Simulation summary

Crystal & Space group & Functional & Remark & Density of states within about 0.2 eV of the Fermi level [states/eV per atom] & Spin polarisation near the Fermi level [%] & Largest spin moment on one atom [μB] \\
\hline
Mo2CrRhN & No. 123 & HSE06 & doubtful & 0.469 & -9.53 & 2.785 \\